Calculated properties

1. GdCu₄Ga [Cmmm]: DFT-r2SCAN mass density 8.79 g/cm³, energy above the convex hull of competing phases -10 meV atom⁻¹, cohesive energy 4.04 eV per atom, D(EF) 0.43 per eV per atom
2. wurtz-stannite Ag₂CdSiS₄: r²SCAN+rVV10 mass density 4.60 g/cm³, energy above the convex hull of competing phases -8 meV atom⁻¹, cohesive energy 3.65 eV per atom
3. Y₅Ge₄ [Cmce]: DFT-r2SCAN mass density 5.57 g/cm³, energy above the convex hull of competing phases 10 meV atom⁻¹, cohesive energy 5.01 eV per atom, D(EF) 0.43 per eV per atom
4. L10 iron platinum [P4/mmm]: DFT-r2SCAN mass density 14.98 g/cm³, energy above the convex hull of competing phases -49 meV atom⁻¹, cohesive energy 5.51 eV per atom, D(EF) 0.62 per eV per atom; vs experiment: FePt (tetraferroplatinum, P4/mmm): density = 15.07 g/cm³
5. RbTbO2 [R-3m]: r²SCANh mass density 6.66 g/cm³, energy above the convex hull of competing phases -114 meV atom⁻¹
6. Nb5Ge4 [Pnma]: DFT-PBEsol mass density 8.49 g/cm³, energy above the convex hull of competing phases 49 meV atom⁻¹, D(EF) 0.59 per eV per atom
7. Nd₂Zn₂Ga₃ [Cmcm]: DFT-r2SCAN mass density 7.08 g/cm³, energy above the convex hull of competing phases 6 meV atom⁻¹, D(EF) 0.45 per eV per atom
8. AgCdF₃ [Pnma]: r²SCAN+rVV10 mass density 6.37 g/cm³, energy above the convex hull of competing phases 48 meV atom⁻¹, cohesive energy 3.37 eV per atom
9. ScNiB2 [Pnma]: DFT-r2SCAN mass density 5.05 g/cm³, energy above the convex hull of competing phases 34 meV atom⁻¹, cohesive energy 5.96 eV per atom, D(EF) 0.35 per eV per atom
10. Sr₃Zn₂Bi₄ [C2/m]: r²SCAN+rVV10 mass density 7.26 g/cm³, energy above the convex hull of competing phases 25 meV atom⁻¹, cohesive energy 2.86 eV per atom, D(EF) 0.17 per eV per atom
11. In₅Se₅Cl [P2₁/m]: r²SCAN+rVV10 mass density 5.74 g/cm³, energy above the convex hull of competing phases 16 meV atom⁻¹, cohesive energy 3.28 eV per atom
12. K₂Zn₃SiAs₄ [C222]: DFT-r2SCAN mass density 4.28 g/cm³, energy above the convex hull of competing phases 30 meV atom⁻¹, cohesive energy 2.67 eV per atom
13. Ag3TaTe2Se2 [Cmm2]: r²SCAN+rVV10 mass density 6.25 g/cm³, energy above the convex hull of competing phases 73 meV atom⁻¹, cohesive energy 3.86 eV per atom
14. ZrTiF₆ [Fm3̄m]: r²SCAN+U mass density 2.98 g/cm³, energy above the convex hull of competing phases 34 meV atom⁻¹
15. ZnIn₂SnP₄ [I4̄]: DFT-r2SCAN mass density 4.62 g/cm³, energy above the convex hull of competing phases 3 meV atom⁻¹, cohesive energy 3.21 eV per atom
16. Ta₂Os₅SiB₂ [P4/mbm]: DFT-r2SCAN mass density 17.75 g/cm³, energy above the convex hull of competing phases -82 meV atom⁻¹, cohesive energy 7.88 eV per atom, D(EF) 0.34 per eV per atom
17. Nb₂AuAl₃ [P6₃/mmc]: DFT-r2SCAN mass density 8.03 g/cm³, energy above the convex hull of competing phases -84 meV atom⁻¹, cohesive energy 5.03 eV per atom, D(EF) 0.28 per eV per atom
18. B20 rhodium silicide: DFT-r2SCAN mass density 8.47 g/cm³, energy above the convex hull of competing phases 41 meV atom⁻¹, cohesive energy 5.85 eV per atom, D(EF) 0.12 per eV per atom; vs experiment: density = 8.51 g/cm³ (cubic)
19. SrFeTeO₆ [C2]: DFT-r2SCAN mass density 4.96 g/cm³, energy above the convex hull of competing phases -15 meV atom⁻¹, cohesive energy 4.66 eV per atom
20. Ni4H [Pm-3m]: DFT-r2SCAN mass density 8.84 g/cm³, energy above the convex hull of competing phases 51 meV atom⁻¹, cohesive energy 4.14 eV per atom, D(EF) 1.18 per eV per atom
21. L21 Co₂ZnGe: DFT-r2SCAN mass density 9.22 g/cm³, energy above the convex hull of competing phases 50 meV atom⁻¹, cohesive energy 3.73 eV per atom, D(EF) 0.34 per eV per atom
22. KNiAlF₆ [Imma]: r²SCAN+U mass density 3.25 g/cm³, energy above the convex hull of competing phases 7 meV atom⁻¹
23. ScHf₂Sn [P4/mmm]: DFT-r2SCAN mass density 9.97 g/cm³, cohesive energy 5.30 eV per atom, D(EF) 1.209 per eV per atom
24. rutile-type tantalum dioxide: DFT-r2SCAN mass density 10.06 g/cm³, energy above the convex hull of competing phases 84 meV atom⁻¹, cohesive energy 7.35 eV per atom, D(EF) 0.37 per eV per atom; vs experiment: density = 10 g/cm³ (tetragonal, 298 K)
25. BaNb₇O₉ [P4/mmm]: DFT-PBEsol mass density 7.18 g/cm³, energy above the convex hull of competing phases -4 meV atom⁻¹, D(EF) 0.28 per eV per atom
26. Y₃As₂Te [Immm]: DFT-r2SCAN mass density 5.75 g/cm³, cohesive energy 5.16 eV per atom, D(EF) 0.279 per eV per atom
27. LaPdIn₂ [Cmcm]: DFT-r2SCAN mass density 8.26 g/cm³, energy above the convex hull of competing phases 4 meV atom⁻¹, cohesive energy 3.98 eV per atom, D(EF) 0.79 per eV per atom
28. zinc blende beryllium sulfide: r²SCAN+rVV10 mass density 2.37 g/cm³, energy above the convex hull of competing phases -1241 meV atom⁻¹, cohesive energy 4.71 eV per atom; vs experiment: density = 2.36 g/cm³ (cubic, 298 K), cohesive energy = 200.8 kcal/mol (zincblende)
29. La₃AlO [Pm3̄m]: r²SCAN+rVV10 mass density 6.04 g/cm³, energy above the convex hull of competing phases -34 meV atom⁻¹, cohesive energy 5.34 eV per atom, D(EF) 0.48 per eV per atom
30. Sr₂Nb₅O₉ [P4/mmm]: DFT-r2SCAN mass density 6.28 g/cm³, energy above the convex hull of competing phases 17 meV atom⁻¹, cohesive energy 6.62 eV per atom, D(EF) 0.15 per eV per atom
31. Sr2AlO4 [I4/mmm]: DFT-r2SCAN mass density 4.91 g/cm³, energy above the convex hull of competing phases 60 meV atom⁻¹, cohesive energy 5.56 eV per atom, D(EF) 0.32 per eV per atom
32. CaPt₂Zn₄ [P4₂/mnm]: DFT-r2SCAN mass density 9.69 g/cm³, energy above the convex hull of competing phases -9 meV atom⁻¹, cohesive energy 3.41 eV per atom, D(EF) 0.29 per eV per atom